Calculated properties

We ran HISS on Ni$_{2}$HfGe$_{2}$(100) (I4/mmm, No. 139) (7.6 Å thick layer) and found that its work function is 4.64 eV. When a sheet of Cu2CrSe4 is calculated with r2SCAN meta-GGA, the ionization energy is 5.12 eV. We ran HSE12s+SOC on BaMgAuZn(11$\bar{2}$0) (R3m, No. 160) (7.0 Å thick layer) and found that its work function is 2.98 eV. When a germanium atom occupying an indium lattice site in Au$_{2}$In (Cmc2$_{1}$, No. 36) (substituted fraction x = 1/12) is calculated with r2SCAN+SOC, the average DOS within approximately ±0.4 eV of the Fermi level is 0.258 states/eV per atom.